Computed values

DFT (r2SCAN) run on α-Al2O3 [R-3c], Hf on Al's site next to interstitial H, net spin 0 μB at charge +2 and 1 μB at charge +1, in a metastable form at charge +2 (remark: one charge is never the lowest (negative U); the pair isn't bound at some charges; such energies were too low in their lab check) finished: vertical emission energy for recombination of a conduction band electron with the defect in charge state +2 = 0.76 eV, vertical optical transition energy for hole ionization at q = +2 = 6.39 eV
DD-r2SCAN run on monoclinic Ga2O3, complex formed by O-site N and a Ga monovacancy, on the Ga site with 4 O neighbours at a mean 1.84 Å and the O site with 3 Ga neighbours at a mean 1.87 Å, net spin 1 μB at charge -1 and 0 μB at charge -2, in a metastable form at charge -1 (remark: one charge is never the lowest (negative U); the host also self-traps holes; such values missed their lab check) finished: vertical emission energy for radiative capture of a hole by the defect in charge state -2 = 1.40 eV, vertical optical transition energy for hole ionization at q = -1 = 4.92 eV
HISS run on monoclinic HfO2, complex formed by an O monovacancy and an O monovacancy, on the O site with 4 Hf neighbours at a mean 2.20 Å and the O site with 3 Hf neighbours at a mean 2.08 Å, net spin 0 μB at charge +2 and 1 μB at charge +1, in a metastable form at charge +2 (remark: the pair isn't bound at some charges; such values missed their lab check) finished: vertical emission energy for recombination of a conduction band electron with the defect in charge state +2 = 1.47 eV, vertical electron photoionization energy of the defect in charge state +1 = 3.23 eV
DD-r2SCAN run on diamond cubic Si [Fd-3m], Bi on Si's site next to Te on Si's site, net spin 0 μB at charge +3 and 1 μB at charge +2 (remark: one charge is never the lowest (negative U); the pair isn't bound at some charges; such values missed their lab check) finished: vertical emission energy for recombination of a conduction band electron with the defect in charge state +3 = 0.93 eV, vertical optical transition energy for hole ionization at q = +3 = 0.21 eV